Simulation summary

InPS4 (I-4) / r2SCAN / NN P–S separation: 2.05 Å / NN In–S separation: 2.50 Å
Pd3V (Pmmn) / r2SCAN / NN V–Pd separation: 2.69 Å / nearest-neighbour Pd–Pd distance: 2.72 Å
bilayer perovskite Rh2Sr3O7 / r2SCAN / NN Rh–O separation: 1.98 Å / NN Sr–O separation: 2.42 Å
AcSbO2Se (Cmcm) / r2SCAN / NN Sb–O separation: 2.13 Å / NN Ac–O separation: 2.64 Å / NN Ac–Se separation: 3.15 Å
Zr5Co6Zn (Immm) / r2SCAN / NN Zr–Co separation: 2.65 Å / NN Co–Zn separation: 2.77 Å
PtGeS4 (C2/m) / r2SCAN+rVV10 / NN Ge–S separation: 2.38 Å / NN Pt–S separation: 2.38 Å
ordered CrSe1.5S0.5 (P3m1) / r2SCAN+rVV10 / NN Cr–S separation: 2.34 Å / NN Cr–Se separation: 2.46 Å
CsNaAl2I8 (P-3) / r2SCAN+rVV10 / NN Al–I separation: 2.54 Å / NN Na–I separation: 3.16 Å / NN Cs–I separation: 4.23 Å
C7H7BO3 (C2/c) / r2SCAN+rVV10 / NN H–O separation: 0.98 Å / NN C–H separation: 1.08 Å / NN C–O separation: 1.23 Å / NN B–O separation: 1.36 Å / nearest-neighbour C–C distance: 1.38 Å
ordered K0.5Na0.5InCl4 (I-4) / r2SCAN+rVV10 / NN In–Cl separation: 2.39 Å / NN Na–Cl separation: 2.96 Å / NN K–Cl separation: 3.08 Å
Ga4ZnAu3Ba2 (P-4m2) / r2SCAN / NN Au–Ga separation: 2.65 Å / NN Zn–Ga separation: 2.65 Å / NN Ba–Au separation: 3.51 Å
Ag4Cu2Ca3 (C2/m) / r2SCAN / NN Cu–Ag separation: 2.58 Å / NN Ca–Ag separation: 3.07 Å
Pd2Sn8Sb (P1) / r2SCAN / NN Pd–Sn separation: 2.71 Å / NN Sn–Sb separation: 2.88 Å
Er5Ge3C (P63/mcm) / r2SCAN / NN Er–C separation: 2.44 Å / NN Er–Ge separation: 2.97 Å
GaZn12Au6 (R-3) / r2SCAN / nearest-neighbour Zn–Zn distance: 2.56 Å / NN Au–Zn separation: 2.60 Å / NN Au–Ga separation: 2.69 Å
Sn3Au6Ba2 (P-62m) / r2SCAN / NN Au–Sn separation: 2.70 Å / NN Ba–Au separation: 3.45 Å
MoAgK2Br6 (R-3m) / r2SCAN+U+rVV10 / NN Mo–Br separation: 2.61 Å / NN Ag–Br separation: 2.78 Å / NN K–Br separation: 3.51 Å
AuPdCs5O2 (P4/mmm) / r2SCAN+rVV10 / NN Pd–O separation: 2.04 Å / NN Cs–O separation: 2.77 Å / NN Cs–Au separation: 3.98 Å
In3Au2Sr2 (C2/m) / r2SCAN / NN Au–In separation: 2.81 Å / NN Sr–Au separation: 3.30 Å
Sn3MgBa (I-4m2) / r2SCAN / NN Mg–Sn separation: 3.00 Å / nearest-neighbour Sn–Sn distance: 3.00 Å / NN Ba–Sn separation: 3.79 Å
AuPtCl4 (P-1) / r2SCAN+rVV10 / NN Pt–Cl separation: 2.30 Å / NN Au–Cl separation: 2.45 Å
Au2Pt7Ba3 (R-3m) / r2SCAN / NN Pt–Au separation: 2.77 Å / nearest-neighbour Pt–Pt distance: 2.80 Å / NN Ba–Pt separation: 3.22 Å / NN Ba–Au separation: 3.25 Å
RhLaBa2 (R3m) / r2SCAN / NN La–Rh separation: 2.81 Å / NN Ba–Rh separation: 3.18 Å / nearest-neighbour Ba–Ba distance: 4.33 Å
Li2CaHfF8 (I-4) / r2SCAN / NN Li–F separation: 1.88 Å / NN Hf–F separation: 2.08 Å / NN Ca–F separation: 2.30 Å
Ga3VTi4 (I4/mcm) / r2SCAN / nearest-neighbour Ga–Ga distance: 2.50 Å / nearest-neighbour V–V distance: 2.50 Å / NN V–Ga separation: 2.60 Å / NN Ti–Ga separation: 2.67 Å
AlAgBa4 (P4/mmm) / r2SCAN+rVV10 / NN Ba–Ag separation: 3.50 Å / NN Ba–Al separation: 3.53 Å
Y6CP2Se3 (C2/m) / r2SCAN / NN Y–C separation: 2.52 Å / NN Y–P separation: 2.76 Å / NN Y–Se separation: 2.87 Å
Ti3IrAl2C (Fd-3m) / r2SCAN / NN Ti–C separation: 2.17 Å / NN Ir–Al separation: 2.51 Å
CrSbSe2 (R-3m) / r2SCAN / NN Cr–Se separation: 2.51 Å / NN Sb–Se separation: 2.83 Å
PuRb2O3 (C2/m) / r2SCAN+U / NN Pu–O separation: 2.28 Å / NN Rb–O separation: 2.71 Å
C10H10N4OS (P-1) / r2SCAN+rVV10 / nearest-neighbour C–C distance: 1.38 Å / NN C–S separation: 1.68 Å
YSrON (Pbcm) / r2SCAN / NN Y–O separation: 2.28 Å / NN Y–N separation: 2.29 Å / NN Sr–N separation: 2.51 Å